Within r²SCAN, a neutral vacant Li site (site 2 of 3) in monoclinic Li3BiO4 (P2/c, no. 13) (32-atom cell) is found to have a net spin moment of the cell of 1 μB and a largest spin moment on one atom of 0.189 μB. A Ti-for-Sc substitution in hexagonal ScPt2Zn3 (P6/mmm, no. 191) (1 in 6) was studied in r²SCAN (remark: doubtful), where its net spin moment of the cell equals 0.719 μB. Within revTPSS, Hf substituting for Y in YInSe2 (R-3m) (1 in 7) (remark: doubtful: the moment doesn't fit the electron count, so bands are partly filled on this k-mesh) is found to have a net spin moment of the cell of 0.744 μB and a largest spin moment on one atom of 0.174 μB. Within HSE06, the neutral N interstitial in monoclinic YCo3 (C2/m, no. 12) (36-atom cell) is found to have a net spin moment of the cell of 38.83 μB and a largest spin moment on one atom of 1.972 μB. Within r²SCAN+D4, a Cu-for-Zn substitution (next to 4 S) in rhombohedral ordered Mg0.5Zn0.5S0.75Se0.25 (R3m, no. 160) (1 in 8) is found to have a net spin moment of the cell of 1 μB and a largest spin moment on one atom of 0.413 μB. Sc substituting for Sr (8-fold site) in SrHfO3 (Cmcm) (1 in 8) was studied in r²SCAN, where its net spin moment of the cell equals 1 μB and its largest spin moment on one atom equals 0.596 μB. Within r²SCAN, a Mg-for-Hf substitution in monoclinic HfO2 (12.5% Mg) is found to have a net spin moment of the cell of 2 μB and a largest spin moment on one atom of 0.617 μB. Within TASK, a Cd-for-Tl substitution (next to 3 F and 3 O) in rhombohedral Tl3TeO3F3 (R3, no. 146) (1 in 9) is found to have a net spin moment of the cell of 1 μB and a largest spin moment on one atom of 0.251 μB. Within r²SCAN+D3(BJ)-ATM, a neutral vacant Ti site in orthorhombic CaTiO3 (Imma, no. 74) (40-atom cell) (remark: doubtful: the moment doesn't fit the electron count, so bands are partly filled on this k-mesh) is found to have a net spin moment of the cell of 3.828 μB and a largest spin moment on one atom of 0.708 μB. A neutral vacant Fe site in triclinic FePO4 (P-1, no. 2) (36-atom cell) was studied in PBEsol (remark: doubtful: the cell isn't fully relaxed), where its net spin moment of the cell equals 6 μB and its largest spin moment on one atom equals 3.747 μB. A Pt-for-Si substitution (site 1 of 2) in triclinic SiO2 (P-1, no. 2) (1 in 12) was studied in PBEsol, where its net spin moment of the cell equals 2 μB. Within BEEF-vdW, neutral Pd on the Cr site in tetragonal CrPd9Cu2 (P4/mmm, no. 123) (48-atom cell) (remark: not the ground state; doubtful) is found to have a net spin moment of the cell of 8.65 μB.